First-principles data

Q: What does GGA-PBE give for Ni [Fm-3m]?
A: The magnetic moment is 0.67 μB/atom.
As measured, Ni (Fm-3m) has a saturation moment per atom of 0.6 μB (bulk value).

Q: What does GGA-PBEsol give for Hg2Sb2Te5 [No. 156] (P3m1-ordered, unlike-pair fraction 43%)?
A: The N(E) within ~0.4 eV of EF is 0.458 states/eV per atom and the configurational energy relative to the ordered P-3m1 structure containing 29% unlike pairs is 25.85 meV per atom.

Task: estimate the GGA-PBE result for Zr2NbN3 [Cmmm] (remark: doubtful).
Answer: configurational energy (I4/mmm ordering taken as zero) 4.952 meV per atom

Q: What does PBE+U give for CrRu2Sr3O9 [No. 63]?
A: The magnetic moment is 0.00 μB/atom.

Task: estimate the vdW-DF-cx result for NbAs2 [I4/mmm] (remark: doubtful: it includes the strain energy of another functional's geometry).
Answer: formation enthalpy -0.43 eV per atom

Q: What does PET-OMat-S (machine-learned potential) give for SnSi7 [Pm] (+1.5% biaxial strain in the (100) plane)?
A: The lowest ω_opt(Γ) (< 0 if imaginary) is 64.14 cm-1.

Task: estimate the HSEsol result for rock-salt ScN [Fm-3m].
Answer: theoretical minimum direct energy gap 1.960 eV
Experiment gives it a smallest direct gap of 2.1 eV (rock-salt).

Task: estimate the LAK result for Mg3HgSTe3 [Pmm2] (+1% uniaxial strain along [100], other dimensions held).
Answer: me* 0.22 m₀

Task: estimate the LDA result for HfSnS2Se2 [P2/m] (-1.5% biaxial strain in the (100) plane).
Answer: theoretical bandgap 0.00 eV

Q: What does GGA-PBE give for Mo2W2Nb [No. 69]?
A: The N(E) within ~0.2 eV of EF is 0.492 states/eV per atom.

Q: What does GW (G0W0 from PBE) give for SnSiC2 [No. 186] (under uniaxial strain of -1% in the [0001] direction)?
A: The theoretical bandgap is 1.77 eV.

Q: What does GGA-PBE give for ZnPdSrGe2 [No. 119] (under uniaxial strain of +1.5% in the [100] direction) (remark: doubtful)?
A: The N(E) within ~0.2 eV of EF is 0.346 states/eV per atom and the strain energy per atom is 1.331 meV per atom.

Q: What does PBE+D3(BJ) give for BiSb3Se3Te3 [No. 160] (under uniaxial strain of +0.8% in the [100] direction)?
A: The mean atomic volume is 29.4 Å³/atom.

Task: estimate the GGA-PBE result for In8P7As [No. 8] (ε_biax = -1% in the (010) plane).
Answer: mean atomic volume 26.5 Å³/atom

Q: What does MACE-MPA-0 (machine-learned potential) give for HfPbLa2O6 [No. 148]?
A: The mean atomic volume is 16.7 Å³/atom.

Task: estimate the PW91 result for ZnMgO2 [No. 156] (ε_biax = +3.6% in the (0001) plane).
Answer: theoretical bandgap 1.64 eV
As measured, Mg0.5Zn0.5O (alloy) has a band gap of 4.5 eV (film, metastable solid solution).

Q: What does PET-OMAD-S (machine-learned potential) give for ScMgGe2 [No. 38] (ε_biax = -0.8% in the (001) plane)?
A: The mean atomic volume is 18.6 Å³/atom.

Q: What does GGA-PBEsol give for AuAgO [No. 67] (under uniaxial strain of +0.8% in the [100] direction)?
A: The hole conductivity effective mass (directional harmonic mean) is 0.262 m₀, the strain energy per atom is 0.081 meV per atom and the uniaxial normal stress (compression negative) is 0.223 GPa.

Task: estimate the GGA-PBEsol result for MnTiCa2O6 [No. 123] (remark: not the ground state).
Answer: formation enthalpy -2.78 eV per atom

Q: What does r²SCAN+SOC give for BaCaTi2O6 [Fm-3m] (-1.5% biaxial strain in the (111) plane) (remark: doubtful: the result may have an error that comes from the set-up or the analysis)?
A: The me* is 0.60 m₀.

Q: What does GLLB-SC give for RuOsAs4 [No. 10]?
A: The theoretical minimum direct energy gap is 1.182 eV.

Task: estimate the r²SCAN result for wurtzite AlP [P63mc] (+1% biaxial strain in the (0001) plane).
Answer: lowest ω_opt(Γ) (< 0 if imaginary) 112.6 cm-1

Task: estimate the LDA result for VTi3Si4 [Pmmm].
Answer: N(E) within ~0.2 eV of EF 0.630 states/eV per atom

Q: What does MACE-MPA-0 (machine-learned potential) give for Ge2TiSnO6 [No. 160]?
A: The mean atomic volume is 13.4 Å³/atom.